Calculated properties

## cubic Cu3SCl (#221)
r2SCAN results
crystal density: 5.03 g/cc
E_coh: 3.35 eV atom⁻¹

## MgInGaTe4 (P3m1)
HSEsol results
calculated minimum direct energy gap: 0.62 eV
crystal density: 5.33 g/cc
energy relative to competing phases: 22 meV atom⁻¹